1. K2PtSb2 (space group Cmcm, no. 63), (100) face, 6.9 Å thick layer: mBEEF (remark: doubtful: it includes the strain energy of another functional's geometry) E_surf 0.13 J/m2